DFT results

[r²SCAN] tetragonal CaMgGa3 (space group I-4m2, tetragonal): bulk modulus B = 56 GPa
[r2SCAN+rVV10] monoclinic NaH2AsO4·H2O (space group P2_1/m, monoclinic): shear modulus μ = 17 GPa, elastic modulus (E) = 44 GPa
[LDA] tetragonal W5Si3, (321) face: surface energy γ = 2.83 J m⁻²
[r²SCAN] orthorhombic Cu3Cd2O5 (space group Cmmm, orthorhombic), (041) face (remark: may be polar): surface energy γ = 0.75 J m⁻²
[r²SCAN] Fe3NiN (space group Pm-3m), neutral N vacancy: M_tot(with vacancy) − M_tot(pristine) = 0.66 μ_B
[r²SCAN] cubic Ga7AlSb8 (space group F-43m, cubic): computed E_gap = 0.50 eV
[r²SCAN] tetragonal Tb2MgPt2 (space group P4/mbm, tetragonal): cell volume per atom = 22.1 Å³ per atom
[r2SCAN+U] Cu8Al15RhO32 (space group C2/m): computed E_gap = 1.07 eV